{"formula": "Ti3N2", "sg": "R-3c", "case": "(0001) surface plane, film 4.8 angstroms in thickness", "xc": "PET-OMat-S (machine-learned potential)", "remark": "doubtful", "surface energy [J/m2]": 2.61}
{"formula": "ordered Sn0.25Si0.25Ge0.5", "sg": "R3m", "case": "(11-20) surface plane, 4.2 Å thick hydrogen-passivated film", "xc": "MACE-MPA-0 (machine-learned potential)", "surface energy relative to the bulk and H2 molecules [J/m²]": 0.179}
{"formula": "H2Al2SO3", "case": "neutral vacant S site in a sheet, 32-site supercell, all Δμ = 0 relative to the elemental phases", "xc": "PBEsol", "defect formation energy [eV]": 0.44}
{"formula": "Hf4Ni4PbSi3", "sg": "P-43m", "case": "neutral Ni-on-Hf antisite (site 2 of 2), 24-atom cell", "xc": "LDA", "remark": "doubtful: the moment doesn't fit the electron count, so bands are partly filled on this k-mesh", "net spin moment of the cell [μB]": 2.108, "largest spin moment on one atom [μB]": 0.757}
{"formula": "ZrGe3Si2N8", "sg": "Imm2", "case": "Bi on the Ge site (6-fold site), substitution level 1/6", "xc": "PET-OMat-S (machine-learned potential)", "substitution energy [eV]": 3.87}
{"formula": "TaRuPb2O6", "sg": "P4/mmm", "xc": "PBEsol", "density of states within about 0.4 eV of the Fermi level [states/eV per atom]": 0.293, "spin polarisation near the Fermi level [%]": -29.92, "largest spin moment on one atom [μB]": 0.564}
{"formula": "ordered Si0.5Ge0.5", "sg": "Pmm2", "xc": "PBE", "computed band gap [eV]": 0.54, "expt.": "Si0.5Ge0.5 (alloy, amorphous): optical gap 1.45 eV (film, hydrogenated a-Si,Ge:H, about 50 at.% Ge, glow discharge, Tauc plot)"}
{"formula": "W2MoSi6", "sg": "C222", "case": "(001) surface, 6.6 Å film", "xc": "PBEsol", "work function [eV]": 4.39}